Computed values

According to DSH, monoclinic CH8AsN3O4 in P21/c, no. 14 (at 8 GPa) has a calculated energy gap of 7.77 eV.

According to DFT-HSE06, triclinic ZnGa3AsTe4 in P1, no. 1 has a calculated energy gap of 1.52 eV.

According to r2SCAN+rVV10, TiMnTe4 in C2/m (+1.6% biaxial strain in the (100) plane, other dimensions held) has a calculated energy gap of 0.00 eV.

At the DFT-HSE06 level, trigonal CoAu3Sn4 in P-3m1, no. 164 shows a calculated energy gap of 0.00 eV.

At the M06-HF level, tetragonal AgAuIn2Te4 in I-42m, no. 121 shows a calculated energy gap of 5.06 eV.

At the DFT-PBEsol level, orthorhombic Si2GeSn in Pmm2, no. 25 (+1.5% biaxial strain in the (001) plane) shows a calculated energy gap of 0.00 eV.

At the DFT-HSE06 level, orthorhombic Mo4Co2NiPt in Pmm2, no. 25 shows a calculated energy gap of 0.00 eV.

According to DFT-PBEsol, Ti4GaSiC2 in P-6m2 has a calculated energy gap of 0.00 eV.

At the PBE0 level, rhombohedral ScGe3O6H3 in R3m, no. 160 (at 1.5 GPa) shows a calculated energy gap of 3.63 eV.

At the DFT-HSE06 level, ZrPd2Al in P63/mmc shows a calculated energy gap of 0.00 eV. Experiment gives ZrPd2Al (Heusler, Fm-3m) a band gap of 0 eV (a metal, no gap).

According to DFT (LDA), orthorhombic Y2ScZn6Al6 in Fmmm, no. 69 (+1.2% uniaxial strain along [001]) has a calculated energy gap of 0.00 eV.

According to GW (G0W0 from PBEsol), Cs2AuBi in Cmcm has a calculated energy gap of 1.43 eV.